- (11-20) AlBNAs surface in No. 160, 4.9 Å slab: LDA electron affinity 4.7 eV